NH/TiN(111) (1 ML, bulk-continuation N sites), surface N atom (bonded to H and 3 Ti, and to Ti of the adsorbate; 0.1 Å above the adsorbate-free surface's top heavy atom; one of 2 alike) beside the adsorbed product of the step N-H* + TiCl4 → N-TiCl3* + HCl, adsorbed at an areal density of 1.08/nm² by r2SCAN on r2SCAN+rVV10 geometries (remark: an idealized termination; the product may have lower forms) → Bader charge of N (ground state) -1.57 e, Bader charge of N (with the core hole, counting its charge) -1.42 e
β-Si3N4(0001) surface with 6.0 OH and 6.0 NH groups per nm², surface N atom (bonded to 2 H and 2 Si; donating 2 H bonds to O; 1.3 Å below the adsorbate-free surface's top heavy atom) beside intact adsorbed HfCl4, adsorbed at an areal density of 0.67/nm² by r2SCAN on r2SCAN+rVV10 geometries (remark: the surface is metastable, as it has a lower form; a bond of the surface opens) → Bader charge of N (ground state) -1.79 e, Bader charge of N (with the core hole, counting its charge) -1.53 e